Calculated properties

bare β-Si3N4(0001), reaction Ti(NMe2)3* → Ti(NMe2)2* + NMe2* (further dissociation; following Ti(NMe2)4 → Ti(NMe2)3* + NMe2*; the grafted Ti is bonded to three N of the surface), in-plane supercell area of 1.50 nm²
functional: RPBE//r2SCAN+rVV10
remark: not checked against measurements; the initial surface has a lower form
energy change of the reaction: -0.90 eV

reaction Hf(NH2)CpCl* → Hf(NH2)Cl* + (Cp)* on Hf/N-terminated HfN(100)
functional: optB88-vdW//rev-vdW-DF2
remark: this method puts whole depositions too far uphill
surface reaction energy ΔE, each adsorbate in its own cell: 0.31 eV

the reaction HF* → F* + H* on Al/Cu-terminated η2-CuAl(001) (axes b < c < a)
functional: RPBE//rev-vdW-DF2
remark: not checked against measurements
surface reaction energy ΔE, each adsorbate in its own cell: -1.69 eV

the reaction Zr(C2H5)F3* + H* → ZrF3* + C2H6* on Al-terminated D023-ZrAl3(110)
functional: RPBE//rev-vdW-DF2
remark: this method puts whole depositions too far uphill
surface reaction energy ΔE, each adsorbate in its own cell: -0.19 eV

MgF2(110) surface, ligand transfer F* + SiCl2(CH3)2 → Cl* + SiFCl(CH3)2, which hands Cl to a top Mg atom (originally bonded to 5 F), surface area of 1.58 nm² per cell
functional: rev-vdW-DF2//r2SCAN+rVV10
remark: not checked against measurements; the ligand ends on another atom
energy of the separated products relative to the most strongly bound state found: 1.20 eV

otherwise clean InN(11-20), reaction OH* → O* + H* (decomposition of an adsorbed fragment; the group's H moves to a surface N atom that is three or more bonds from its site, and its O atom bonds to a surface In atom that is two bonds from its site) at two bonded surface atoms (In-OH and N-H), 1.40 nm² cell
functional: ωB97M-V//r2SCAN+rVV10
remark: not checked against measurements; the reference surface relaxed to a lower form
energy change of the reaction: 0.65 eV

the reaction AlH2(iPr-amd)* → AlH2* + iPr-amd* on Al-terminated NiAl(100), iPr-amd: N,N'-diisopropylacetamidinate
functional: r2SCAN+rVV10//rev-vdW-DF2
remark: this method puts whole depositions too far uphill
surface reaction energy ΔE, each adsorbate in its own cell: -0.18 eV

reaction Ti(N(CH3)2)2Cl2* → Ti(N(CH3)2)2Cl* + Cl* on Si/Ti-terminated C54-TiSi2(131) (axes a < b < c)
functional: RPBE//rev-vdW-DF2
remark: this method puts whole depositions too far uphill
surface reaction energy ΔE, each adsorbate in its own cell: -1.30 eV

(110)-oriented silicon in which every top surface atom carries one H atom, etch step (*Si)(*SiH)SiH2 + H(g) → (*Si)SiH3 + *SiH• (H• breaking the Si-Si chain bond; once the site has reacted with 1 H2), simulation cell of 1.25 nm²
functional: r2SCAN+rVV10
remark: not checked against measurements
E(product) − E(separated reactants): -0.95 eV

reaction Co(tmeda)Cl2* + Si(CH3)3* → Co(tmeda)Cl* + SiCl(CH3)3* on Co(0001), tmeda: tetramethylethylenediamine
functional: RPBE//rev-vdW-DF2
remark: this method puts whole depositions too far uphill; a bond is so stretched that an adsorbate may be little more than its pieces; a pose with a barely broken bond is lower
surface reaction energy ΔE, each adsorbate in its own cell: 0.24 eV

dissociation step CO(a) → C(a) + O(a) on Mo(110) with a pre-existing adlayer of 6.2 Br atoms per nm², in-plane cell area 1.12 nm²
functional: r2SCAN+rVV10//rev-vdW-DF2
remark: not checked against measurements
surface reaction energy ΔE, each adsorbate in its own cell: -1.68 eV

SiI* → I* + Si* on the Si-terminated (110) surface of Mo5Si3
functional: rev-vdW-DF2
remark: not checked against measurements
surface reaction energy ΔE, each adsorbate in its own cell: -0.40 eV